With MS2, we obtain for CsScGeBr6 (P312, trigonal) (pressure: 2 GPa) a calculated E_g^dir of 2.768 eV.